First-principles data

BiPdMg4(001) surface in C2/c, No. 15, 5.3 Å thin film / r2SCAN+SOC (remark: doubtful: it includes the strain energy of another functional's geometry) / surface energy: 0.74 J/m²
InCu2Mg(110) surface in Fm-3m, No. 225, 11.1 Å thin film / GGA-PBEsol / surface energy: 1.00 J/m²
PdTiZr(001) surface in P4/nmm, No. 129, 10.5 Å thin film / r²SCAN / surface energy: 2.42 J/m²
Zr5Ga3 in I4/mcm, (101) surface, 11.9 Å film / GGA-PBEsol / surface energy: 1.83 J/m²
NiAgRb2F6(110) surface in Fm-3m, No. 225, 8.9 Å thin film / r²SCAN / surface energy: 0.53 J/m²
Mg2Si3O8(110) surface in C2/m, No. 12, 14.2 Å thin film / HISS (remark: doubtful: it includes the strain energy of another functional's geometry) / surface energy: 1.45 J/m²
AuLaBa2(110) surface in P4mm, No. 99, 13.8 Å thin film / r2SCAN+rVV10 / surface energy: 0.55 J/m²
ZrHf3Mg3(0001) surface in P6_3/m, No. 176, 7.4 Å thin film / r²SCAN / surface energy: 1.40 J/m²
Ni(0001) surface in R-3m, No. 166, 12.0 Å thin film / BEEF-vdW (remark: doubtful: it includes the strain energy of another functional's geometry) / surface energy: 1.86 J/m²; vs experiment: Ni (Fm-3m): mean surface energy = 1.81 J/m² (solid-vapor, at the melting point)
Sn3Co2RuSc3(10-10) surface in P-62m, No. 189, 6.4 Å thin film / PET-OMat-S (machine-learned potential) / surface energy: 1.40 J/m²
MnRb2I6(111) surface in Fm-3m, No. 225, 12.8 Å thin film / PBEsol+SOC (remark: doubtful: it includes the strain energy of another functional's geometry) / surface energy: 0.07 J/m²
VTi3C3(001) surface in Cmcm, No. 63, 10.8 Å thin film / HSE (remark: doubtful: it includes the strain energy of another functional's geometry) / surface energy: 1.84 J/m²
NbNiSi2 in P4/nmm, (100) surface, 3.5 Å film / MACE-MPA-0 (machine-learned potential) / surface energy: 2.01 J/m²
AgPdZr(110) surface in I4mm, No. 107, 4.9 Å thin film / r²SCAN / surface energy: 1.43 J/m²
RhAg2F8 in C2/m, (100) surface, 4.8 Å film / SevenNet-0 (machine-learned potential) / surface energy: 0.17 J/m²
CuAuPd3(001) surface in C2/c, No. 15, 8.9 Å thin film / DFT-LDA (remark: doubtful: it includes the strain energy of another functional's geometry) / surface energy: 1.70 J/m²